Calculated properties

r2SCAN+rVV10 run on Fm-3m Ag(111) on R-3m Ba3V2O8(0001) (remark: this method failed a lab check: work of separation) finished: work of separation W_sep = 0.440 J m⁻²
r2SCAN+rVV10 run on K(100) deposited on LiF(100) (remark: this method failed a lab check: work of separation) finished: work of separation W_sep = 0.108 J m⁻²
r2SCAN+rVV10 run on double-layer GeS finished: ideal work of separation = 0.454 J m⁻², tangential interface stiffness (K_t) = 42.4 GPa/nm, vertical separation Δz from the lower layer's top atom to the upper layer's bottom atom = 2.64 Å
r2SCAN+rVV10 run on ZnO(10-10) deposited on YScO₃(110) finished: work of separation W_sep = 1.53 J m⁻², shortest interatomic distance across the interface = 1.97 Å, interface dipole (ID) = 0.706 eV
r2SCAN+rVV10 run on NbP(103) deposited on cubic ZnS(110), fit 2 (remark: this method failed a lab check: work of separation) finished: work of separation W_sep = 0.567 J m⁻²
r2SCAN+rVV10 run on F-43m ZnS(100) on I4/mmm Sr2TiO4(001) finished: work of separation W_sep = 1.15 J m⁻², shortest interatomic distance across the interface = 1.92 Å, interface dipole (ID) = 2.67 eV
r2SCAN+rVV10 run on Ir(111) on LiTaO3(10−10) (lithium niobate structure) (remark: this method failed a lab check: a work of adhesion's change between two substrates) finished: work of separation W_sep = 1.34 J m⁻², work of adhesion (limited to the metal's work of cohesion) = 1.34 J m⁻², equilibrium wetting angle θ_eq = 123 degrees
r2SCAN+rVV10 run on Fm-3m KCl(110) on P-4m2 CdZnTe2(100) [zincblende (110)], fit 4 finished: work of separation W_sep = 0.532 J m⁻², shortest interatomic distance across the interface = 2.66 Å, interface dipole (ID) = -1.76 eV
r2SCAN+rVV10 run on Fm-3m CaF2(111) on P21/c LaVO4(010) finished: work of separation W_sep = 0.571 J m⁻², shortest interatomic distance across the interface = 2.35 Å, interface dipole (ID) = -0.190 eV
r2SCAN+rVV10 run on fcc Co(111) deposited on K₂Te(111) (remark: this method failed a lab check: work of separation) finished: work of separation W_sep = 0.664 J m⁻²
r2SCAN+rVV10 run on AlPO₄(0001) deposited on NaBiO₃(0001) finished: work of separation W_sep = 1.19 J m⁻², shortest interatomic distance across the interface = 1.88 Å, interface dipole (ID) = 3.21 eV
r2SCAN+rVV10 run on Cmcm Ca3VN3(010) on Fddd RuGa2(010) finished: work of separation W_sep = 1.38 J m⁻², shortest interatomic distance across the interface = 2.04 Å, interface dipole (ID) = -2.92 eV
r2SCAN+rVV10 run on SrSnO₃(001) deposited on ilmenite-type CaSnO₃(10-14), fit 2 finished: work of separation W_sep = 2.02 J m⁻², shortest interatomic distance across the interface = 2.06 Å, interface dipole (ID) = -0.452 eV
r2SCAN+rVV10 run on W₂C(101) deposited on Ge(111) (remark: this method failed a lab check: work of separation) finished: work of separation W_sep = 3.02 J m⁻²
r2SCAN+rVV10 run on CaS(100) deposited on Si(110), fit 2 finished: work of separation W_sep = 0.580 J m⁻², shortest interatomic distance across the interface = 2.30 Å, interface dipole (ID) = -2.32 eV
r2SCAN+rVV10 run on P6422 TaSi2(0001) on Fm-3m CaS(100) (remark: this method failed a lab check: work of separation) finished: work of separation W_sep = 1.17 J m⁻²
r2SCAN+rVV10 run on LiF(100) deposited on SrHfO₃(001), fit 2 finished: work of separation W_sep = 0.550 J m⁻², shortest interatomic distance across the interface = 1.81 Å, interface dipole (ID) = -1.43 eV
r2SCAN+rVV10 run on Sc₅Si₃(10-10) deposited on SrSnO₃(001) (remark: this method failed a lab check: work of separation) finished: work of separation W_sep = 4.26 J m⁻²
r2SCAN+rVV10 run on LiBr(100) deposited on SrSe(100) finished: work of separation W_sep = 0.303 J m⁻², shortest interatomic distance across the interface = 2.57 Å, interface dipole (ID) = 0.207 eV
r2SCAN+rVV10 run on Cu(100) deposited on HfMo₂(100) finished: work of separation W_sep = 3.55 J m⁻², shortest interatomic distance across the interface = 2.45 Å, contact potential difference Φ(Cu) − Φ(HfMo₂) = 0.840 eV
r2SCAN+rVV10 run on ZnSe(111)A deposited on rhombohedral InSe(0001) finished: work of separation W_sep = 0.358 J m⁻², shortest interatomic distance across the interface = 2.93 Å, interface dipole (ID) = 0.494 eV
r2SCAN+rVV10 run on Pa-3 CuS2(100) on Fm-3m InTe(100) finished: work of separation W_sep = 0.436 J m⁻², shortest interatomic distance across the interface = 2.76 Å, contact potential difference Φ(CuS₂) − Φ(InTe) = 0.717 eV
r2SCAN+rVV10 run on Li(110) deposited on Mo₂N(101) finished: work of separation W_sep = 2.67 J m⁻², shortest interatomic distance across the interface = 1.90 Å, contact potential difference Φ(Li) − Φ(Mo₂N) = -0.688 eV
r2SCAN+rVV10 run on Fm-3m CaS(100) on Fm-3m ThO2(111) finished: work of separation W_sep = 0.542 J m⁻², shortest interatomic distance across the interface = 2.52 Å, interface dipole (ID) = 0.217 eV